Crystal	Space group	System	Method	Remark	Result
(001) HfSn₂GeO₈ surface	Immm	d_slab = 10.0 Å	GGA-PBEsol	-	conduction band minimum below the vacuum level 6.01 eV
(110) YMnAu₄ surface	P4/mmm	d_slab = 5.0 Å	r2SCAN meta-GGA	doubtful	electronic density of states near the Fermi level (within about 0.2 eV) 0.530 states/eV per atom; electron spin polarization in an energy window around EF -26.37 %
CaRh₂GaGe	I4mm	-	HSE06 hybrid DFT	-	calculated Eg 0.00 eV
Ag₅Sn₂	P-1	gold on the silver site (Au_Ag) (next to 8 Ag and 4 Sn), substitution level 1/20	r2SCAN+SOC	-	electronic density of states near the Fermi level (within about 0.4 eV) 0.296 states/eV per atom